Simulation summary

substrate-free Hf0.5Zr0.5O2 film 6 cation layers thick, cut parallel to the (001) plane of the monoclinic P21/c crystal, Hf and Zr in alternate planes, 2×1 cell, bare, doped with 1 Ti for Hf per 53 Å² cell, dopants in the second cation layer at the face with the lower vacuum level before doping
functional: r2SCAN on r2SCAN+rVV10 geometries
remark: not checked against measurements
dopant formation energy with rutile TiO2 as source and monoclinic HfO2 as sink: 0.137 eV per Ti
change with doping in E_vac(high) − E_vac(low), with high and low denoting the faces as ranked before doping: 0.00 eV